Calculations on Ta substituting for Hf in HfZrO4 (P-4m2) (1 in 4) with DFT (PBE) (remark: doubtful: it includes the strain energy of another functional's geometry) yield a substitution energy of 3.66 eV.

With DFT (r2SCAN), we obtain for a (001) slab of rock-salt MgS (Fm3̄m) (13.1 Å thick film) an electron affinity of 2.42 eV.

With DFT-LDA, we obtain for Pb2Ge2SeS2Te3 (Cm) a density of 6.933 g/cm³, a mean distance to the nearest neighbour of 2.601 Å, a lattice constant a of 20.72 Å, a lattice constant b of 3.534 Å, a lattice constant c of 7.180 Å and a β of the conventional cell of 98.49 °.

Calculations on calcium replacing strontium in hexagonal Ga₂Sr (P6/mmm) (substitution level 1/8) with vdW-DF2 yield a density of states within about 0.4 eV of the Fermi level of 0.429 states/eV per atom.

With DFT (PBE), we obtain for Cd substituting for Sc (site 1 of 2) in Sc2TaNbO8 (P2) (1 in 4) a net spin moment of the cell of 1 μB and a largest spin moment on one atom of 0.200 μB.

Calculations on orthorhombic MoO₃ (Cmcm) with DFT (PBEsol) yield a shear modulus (Hill average) of 52.15 GPa, a Young's modulus (Hill average) of 135.2 GPa, a Poisson's ratio (Hill average) of 0.297, a longitudinal speed of sound in a polycrystal of 6.525 km/s, a transverse speed of sound in a polycrystal of 3.508 km/s and an elastic Debye temperature of 482.7 K. Measurements on MoO3 (Pnma) find a Debye temperature of 340 K (calorimetric, specific heat).

With r²SCAN+rVV10, we obtain for the (010) surface of PdNiGaAs (Pmn21) (5.6 Å film) a surface energy of 1.50 J/m2.

Calculations on the (11-20) surface of α-GeTe (R3m) (12.5 Å film) with MACE-MPA-0 (machine-learned potential) yield a surface energy of 0.26 J/m2.

Calculations on phosphorus replacing carbon in rhombohedral Al₂CS (R3m) (substitution level 1/7) with DFT-LDA (remark: doubtful: it includes the strain energy of another functional's geometry) yield a substitution energy of -1.02 eV.

With DFT (PBEsol), we obtain for cubic Au (Fm3̄m) a density of states within about 0.2 eV of the Fermi level of 0.283 states/eV per atom and a mean Fermi velocity of 13.37 10⁵ m/s.

With DFT (r2SCAN), we obtain for trigonal HfTi₂CN₂ (P3m1) a lattice constant a of 3.104 Å and a lattice constant c of 7.538 Å.

Calculations on a (110) slab of cubic MgNi (Pm3̄m) (10.6 Å thick film) with DFT (PBEsol) yield a surface energy of 1.35 J/m2.

Calculations on a neutral Ag vacancy in Ag2In3 (P-3m1) (30-atom cell, In-rich) with DFT (PBEsol) (remark: doubtful) yield a defect formation energy of -0.07 eV.

Calculations on Ba substituting for Sr in SrIn2P2 (P63/mmc) (1 in 6) with HSE06@PBE yield a calculated widest gap near the Fermi level of 0.742 eV and a calculated gap between filled and empty levels of 0.742 eV.

With DFT-LDA, we obtain for a (001) slab of FeB-type TiSi (Pnma) (10.0 Å thick film) (remark: doubtful: it includes the strain energy of another functional's geometry) a surface energy of 2.82 J/m2.

Calculations on the (0001) surface of hcp Cu (P63/mmc) (4.1 Å film) with CHGNet 0.3.0 (machine-learned potential) yield a surface energy of 0.91 J/m2. As measured, Cu (fcc, Fm-3m) has a mean surface energy of 1.75 J/m².